Computed values

At the PBE+D3(BJ) level, BiSbTe$_4$ (P$\bar{6}$m2) shows a cell parameter a of 4.054 Å, a lattice parameter c of 13.01 Å, a calculated density of 7.545 g cm⁻³ and a mean distance to the closest neighbouring atom of 3.108 Å.
At the DFT (PBE) level, In2ScAlO6 (Cm) (-3% uniaxial strain along [100]) shows a maximum first-shell bond length around aluminum of 2.316 Å and an average transverse strain of 1.342 %.
At the PET-OMat-S (machine-learned potential) level, MoSiTi (P$\bar{6}$2m) shows a C44 of 90.19 GPa, a Hill-averaged Poisson ratio of 0.304, a longitudinal acoustic velocity (polycrystalline average) of 6.864 km s⁻¹, a S-wave velocity of the polycrystalline material of 3.645 km s⁻¹ and a θ$_D$ from the mean sound velocity of 489.9 K.
At the EAM (force field) level, CoFe (R$\bar{3}$m) (started as CuPt type) shows a ΔE relative to R$\bar{3}$m of -7.18 meV per atom.